First-principles data

compound & case & method & remark & calculated band gap (counting any defect levels) [eV] \\
\hline
layered hexagonal (held flat) AlN with La on 8.33% of the cation sites & stress-free, one quasi-random Al44La4N48 cell & HSE06 on r2SCAN+rVV10 geometries & this method missed its lab check & 3.63 \\